First-principles data

Calculations on AgCd₂AlTe₄ [I4̄2m] with HSE yield a calculated smallest direct band-gap energy E_g,dir of 1.83 eV, a calculated energy gap including spin-orbit interaction of 1.58 eV and a calculated smallest direct gap including spin–orbit coupling (SOC) of 1.58 eV. With r²SCAN, we obtain for SrGe(AsO₄)₂ [C2/m] an As 4p electron count per atom (filled states) of 1.2, a mean energy of the filled arsenic 4p states measured from the valence band edge of -4.74 eV, an O 2p electron count per atom (filled states) of 5.0 and a mean energy of the filled oxygen 2p states measured from the valence band edge of -2.45 eV. With r²SCAN, we obtain for Sr2NpO2N2 [I4/mmm] a conduction-band effective mass of 1.60 m_0. Calculations on ZnCrTeO₆ [P3̄1c] with r²SCAN yield a mean Zn Bader volume of 9.3 Å^3, a mean Cr Bader volume of 6.8 Å^3, a mean Te Bader volume of 8.5 Å^3 and a mean O Bader volume of 12.1 Å^3. With r²SCAN, we obtain for La3Pd4 [R-3] a resistivity × MFP, worst axis of 35.5 ×10⁻¹⁶ Ω m². With r²SCAN, we obtain for TaNb(PO₄)₃ [R3c] a principal component of the electric field gradient at the tantalum site of 1.60 ×10²¹ V/m², a Ta-site field-gradient asymmetry parameter of 0.00, a Ta quadrupolar coupling constant C_Q (absolute value) of 122 MHz, a max. NQR freq. (Ta) of 26.2 MHz, a principal component of the electric field gradient at the niobium site of -12.8 ×10²¹ V/m² and a Nb-site field-gradient asymmetry parameter of 0.00. With r²SCAN, we obtain for Cr₄PtGa₁₇ [F4̄3m] a DOS(E_F) of 0.37 per eV per atom. With r2SCAN shifted to the HSE06 gap, we obtain for silver hexaselenohypodiphosphate [P2₁2₁2₁] a n(0) of 2.85, an optical permittivity ε_opt of 8.15, a real refractive index (589 nm) of 3.36, a long-wavelength birefringence of 0.181, a birefringence (λ = 589 nm) of 0.263 and an energy at which direct absorption first reaches 1 per micrometre of 2.08 eV. Calculations on Cs₄Ge(P₂S₆)₂ [C2/c] with r2SCAN+rVV10 yield an energy separation between the two highest valence bands of 0.00 eV. Calculations on Li₂Pb₃HfS₆ [C2/m] with HSE yield a calculated smallest direct band-gap energy E_g,dir of 2.22 eV, a calculated energy gap including spin-orbit interaction of 1.63 eV and a calculated smallest direct gap including spin–orbit coupling (SOC) of 1.85 eV. With r²SCAN, we obtain for Sr3Sc(BO3)3 [R-3] an electron effective mass for density of states calculations of 16 m_0, an effective density of states in the conduction band at 300 K of 1.6e+21 cm^-3, an energy offset of the second conduction band from the first of 0.00 eV, a hole eff. mass of 8.1 m_0, a DOS effective mass m*_DOS (holes) of 15 m_0 and an effective density of states in the valence band at 300 K of 1.5e+21 cm^-3. With r²SCAN, we obtain for MgRuAs [P6̄2m] a lightness in the CIE L*a*b* color space of 74, an a* value of 3, a CIELAB yellow-blue coordinate b* of 5 and a CIE 1976 a,b chroma of 6. Calculations on InGa3Sn2 [Cmmm] with r²SCAN yield a ΔH_f of 0.18 eV per atom. With r²SCAN, we obtain for PbGe(PO4)2 [C2/m] an average Bader charge of Pb of 1.59 e, an average Bader charge of Ge of 2.70 e, an average Bader charge of P of 3.89 e and an average Bader charge of O of -1.51 e. With r²SCAN, we obtain for NiPd₄In [C2/m] a shear modulus G of 46.3 GPa, a Young's modulus of elasticity of 127 GPa, a lateral contraction ratio ν of 0.37, a ρ_calc of 11 g/cm³, a bulk modulus under hydrostatic loading of 164 GPa and a universal anisotropy factor A_U of 1.8. With r²SCAN, we obtain for Sr2Ag3 [Cmcm] a mean Sr Bader volume of 22.2 Å^3 and a mean Ag Bader volume of 33.3 Å^3.